Simulation summary

r²SCAN predicts that Sn4PtIrBa2 (Amm2) has an elastic constant C44 of 15.3 GPa, an elastic constant C55 of 22.3 GPa and an elastic constant C66 of 54.3 GPa.